the gas-phase ion-pair formation e⁻ + HfCpH2 → HfCpH⁺ + H⁻ + e⁻ by B2GP-PLYP-D3(BJ)//ωB97X-D3(BJ) (remark: not checked against measurements) -> thermodynamic threshold (T = 0 K) 8.72 eV
NiSi in Pnma, free-standing 0.84 nm thick (001) film, 12 atomic layers, both faces Si-terminated and cut 0.59 Å above the next Ni layer, with 5.9 N atoms/nm² adsorbed in an ordered layer on the top face, 300 K, current along [010] by RPBE on rescaled r²SCAN geometries (remark: not checked against measurements) -> ballistic conductance per width G/W at -0.2 eV relative to the Fermi level 7.32 G₀/nm, ballistic conductance per width G/W at -0.1 eV relative to the Fermi level 7.23 G₀/nm, ballistic conductance per width G/W at +0.1 eV relative to the Fermi level 7.14 G₀/nm, ballistic conductance per width G/W at +0.2 eV relative to the Fermi level 6.83 G₀/nm
beta-Si3N4, Ga substitutional on Si, charge 0, spin 1/2, about Cs symmetry, nucleus: Si with 4 N at 1.68 to 1.76 Å, 3.48 Å from the atom with the most spin, mean of 2 alike by PBEsol on HSE06 geometries (remark: the isotropic part lacks core polarization) -> ²⁹Si Fermi contact term 3.99 MHz, axial spin-dipolar term b of the ²⁹Si A-tensor (A∥ = a_iso + 2b) -0.27 MHz
elementary step *Al(CH3)2 + *RhCl(CO)2 → *Al(CH3)2Cl + *Rh(CO)2 on the Rh(111) surface by r²SCAN+rVV10//rev-vdW-DF2 (remark: the same calculation in rev-vdW-DF2 missed its lab check; the slab's lower magnetic state isn't used) -> activation energy Ea (reference: reactants adsorbed separately) 0.50 eV
a-InGaZnO4 cooled at a rate of 270 × 10¹² K/s, O atom (neighbours Ga at 1.92 Å (which has 4 O), Zn at 2.03 Å (4 O), Zn at 2.07 Å (3 O), In at 2.12 Å (5 O); 2.48 Å from the defect) at an O vacancy (charge 0; the missing O was bonded to 2 In and 1 Zn; nearest metals Zn at 1.7 Å, In at 1.9 Å, In at 2.4 Å, Zn at 2.9 Å and Zn at 3.1 Å), broadened by 1 eV, energy scale aligned to the experimental peak of ZnO by r²SCAN with half a core hole (remark: such values missed their lab check; a learned potential made the glass) -> photon energy at which the O K-edge absorption cross section first reaches 0.25 Mb 531.70 eV, center of mass of the O K-edge XAS spectrum between 528 and 548 eV 538.47 eV, oxygen K-shell absorption peak energy Ep (only peak) 538.0 eV
gas-phase reaction GeCl3Br → GeCl2Br + Cl by a collision-limit estimate on ωB97M(2)//PBE0-D3(BJ) (remark: not checked against measurements) -> log10(k∞,max/s⁻¹) at 200 °C -23.1, log10(k∞,max/s⁻¹) at 300 °C -16.0, log10(k∞,max/s⁻¹) at 400 °C -11.0
amorphous In-Zn mixed oxide with a molar In-to-Zn ratio of 2:1, In atom (with a share of the trapped electrons; neighbours O at 2.10, 2.17, 2.20, 2.22 and 2.28 Å; nearest metal In at 2.94 Å; 3.91 Å from the defect) at interstitial H (charge -1; as a hydroxyl; nearest metals In at 2.6 Å, Zn at 2.7 Å, In at 2.7 Å, In at 2.7 Å and Zn at 2.8 Å) by HSE06 ΔSCF on r²SCAN geometries (remark: not checked against measurements; a learned potential made the glass; it may ionize in a larger cell; metals trap two of the electrons, and in HSE06 such forms are almost never as stable as charge +1; without the cell's charged background, about 0.2 eV higher per unit of positive charge) -> In 3d XPS binding energy shift vs. the mean over In atoms in the defect-free film -0.57 eV
reaction IrCl(CO)3(g) → Ir(s) + 3/2 C(s) + 3/2 CO2(g) + 1/2 Cl2(g) by r²SCAN+rVV10//rev-vdW-DF2 (remark: this method missed its lab check, putting depositions too far uphill) -> electronic reaction energy ΔEr -1.00 eV, free energy change of the reaction at 200 °C, 1 bar of each gas -1.25 eV, free energy change of the reaction at 300 °C, 1 bar of each gas -1.30 eV, free energy change of the reaction at 400 °C, 1 bar of each gas -1.35 eV
pristine W(110), tetrakis(dimethylamido)zirconium adsorbed on a full inhibitor layer of bis(dimethylamino)dimethylsilane (bound by SiMe2(NMe2)2 → SiC4H12N* + C2H6N*; 1.3 per nm²), lateral cell area 1.48 nm², under 10 Pa of gas by transition-state theory on optB88-vdW//r²SCAN+rVV10 (remark: not checked against measurements; with estimated vibrations) -> log₁₀ of the equilibrium fractional surface coverage of the undissociated molecule at 250 °C, reactions excluded -6.6
Ni(CO)2 adsorbate on the Al/Ni-terminated NiAl(110) facet by RPBE//rev-vdW-DF2 (remark: the same calculation in rev-vdW-DF2 missed its lab check) -> ΔE_form (ref. Ni(s), CH4(g), H2O(g), H2(g)) 3.62 eV
5-fold site on the GaF3(01-12) surface, ligand transfer F* + HCl → Cl* + HF, which hands Cl to a top Ga atom (originally bonded to 5 F), 2.01 nm^2 surface supercell by r²SCAN+rVV10 (remark: the ligand ends on another atom) -> ZPE correction to the reaction energy (separated reactants → separated products) 0.04 eV
amorphous SiO2 with 4.1 OH per nm², carrying the product of O-H* + Ru(dmpd)2 → O-Ru(dmpd)* + Hdmpd, reaction Ru(dmpd)* + H2 → RuH(dmpd)* + H* (with that H on an atom that held the fragment), 1.45 nm² cell, gas at 10 Pa by transition-state theory on ωB97M-V//r²SCAN+rVV10 (remark: not checked against measurements; one patch of a glass that a learned potential made; the precursor's own reaction is doubtful; the slab has a lower form) -> common logarithm of the forward reaction rate coefficient (per second, from the adsorbed state) at 250 °C 6.3
reaction between adsorbed Co(acac)2 and one oxygen adatom on Co(0001) yielding surface-bound Co(CH3C(O)CHC(CH2)O)(acac) and OH species, acac: acetylacetonate by harmonic transition-state theory on RPBE//rev-vdW-DF2 (remark: the barrier may be too low, as DFT didn't follow the whole path) -> base-10 logarithm of the per-site forward rate constant in s⁻¹ at 200 °C and unit coverages 3.7, base-10 logarithm of the per-site forward rate constant in s⁻¹ at 300 °C and unit coverages 5.2, base-10 logarithm of the per-site forward rate constant in s⁻¹ at 400 °C and unit coverages 6.3, log10 of the reverse rate constant in s⁻¹ at 300 °C, per site at unit coverages 6.2
gas-phase ion-pair formation e⁻ + EtCHO → CH2CH2CHO⁺ (much stretched) + H⁻ + e⁻, parent molecule: propanal by r²SCAN-D4//ωB97X-D3(BJ) (remark: not checked against measurements; DFT may falsely share the charge between the ion's pieces) -> thermodynamic threshold (T = 0 K) 11.62 eV
F⁻ + CN⁺ ion-pair channel of gas-phase FCN under electron impact, parent molecule: cyanogen fluoride by ωB97M-V//ωB97X-D3(BJ) (remark: not checked against measurements) -> thermodynamic threshold (T = 0 K) 16.02 eV
Cl2 adsorbed on bare θ-TaN(0001), ending in Ta, coverage 1.12 per nm², reacted: split into 2 × Cl (on Ta), 1 Cl-Cl bond opened by r²SCAN+rVV10 (remark: the surface is metastable, as it has a lower form) -> shortest Cl-Ta bond length between adsorbate and surface 2.47 Å
interfacial P at coincident Mo(001)/TiN(001), most energetically favourable site, 1 impurity atom per 0.79 nm², cell matching 8:9, misorientation 45°, strain on TiN -0.7%/-0.7% by r2SCAN meta-GGA (remark: an idealized interface, with no sites tried inside the TiN) -> nearest Ti neighbour distance from the P solute 2.55 Å, nearest Mo neighbour distance from the P solute 2.59 Å, Q_Bader(P solute) -1.33 e, Voronoi polyhedral volume of the P solute atom 13.9 Å^3
the reaction Al(CH3)2Cl2* + Ti(CH3)Cl2* → Ti(CH3)2Cl2* + Al(CH3)Cl2* on Al-terminated γ-TiAl(110) by harmonic transition-state theory on r²SCAN+rVV10//rev-vdW-DF2 (remark: the same calculation in rev-vdW-DF2 missed its lab check on barriers; the energy of spin polarization is rev-vdW-DF2's; only an estimate, as no saddle converged; the slab's lower magnetic state isn't used) -> base-10 logarithm of the per-site forward rate constant in s⁻¹ at 200 °C and unit coverages 3.7, base-10 logarithm of the per-site forward rate constant in s⁻¹ at 300 °C and unit coverages 5.1, base-10 logarithm of the per-site forward rate constant in s⁻¹ at 400 °C and unit coverages 6.1
gas-phase electron-impact dissociative ionization e + GaCl2(AsH3) → GaCl(AsH3)⁺ + Cl + 2e by CCSD(T)//ωB97X-D3(BJ) (remark: not checked against measurements) -> thermodynamic threshold (T = 0 K) 10.64 eV
Nb–La pair (neutral atoms, isolated), lowest state found, referenced to the free atoms by scalar-relativistic MP2 (remark: not checked against measurements; less sure, as one determinant describes the pair poorly) -> interaction potential at an internuclear distance of 2 Å -2.644 eV, interaction potential at an internuclear distance of 2.2 Å -3.292 eV
amorphous In2O3, O atom (bonded to 4 In; 2.53 Å from the defect) at an O vacancy (charge 0; the missing O was bonded to 4 In; nearest metals In at 2.0 Å, In at 2.0 Å, In at 2.4 Å, In at 2.7 Å and In at 4.0 Å) by LAK on r²SCAN geometries (remark: such values missed their lab check; a learned potential made the glass; it may ionize in a larger cell) -> ¹⁷O quadrupole coupling C_Q (eQV_zz/h) 1.08 MHz
bare Mo(110) surface, surface Mo atom (bonded to 10 Mo, and to In of the adsorbate; level with the adsorbate-free surface's top heavy atom; one of 3 alike) beside intact adsorbed InMe3, θ = 0.89 nm⁻² by PBEsol ΔSCF on r²SCAN+rVV10 geometries (remark: its lab check passed, but had no case like this; partly dissociated, with a bond stretched by over 18%; at best metastable, as a reacted form is lower) -> Mo 3d5/2 core-electron binding energy (CEBE) from EF on a scale anchored to one measured line 227.66 eV, Mo 3d5/2 BE shift from the substrate signal -0.24 eV
Ta2N in P-31m, No. 162, Mn in an interstitial position by PBEsol on r²SCAN geometries (remark: not checked against measurements; it pushes an atom of N off its site) -> E_sol(Mn) vs. bulk Mn 5.12 eV
gaseous PN, name: phosphorus mononitride by PBE0-D3(BJ)//ωB97X-D3(BJ) (remark: not checked against measurements) -> adiabatic IE 11.77 eV, vertical EA 0.24 eV, EA_ad 0.36 eV, first VDE of the corresponding monoanion 0.43 eV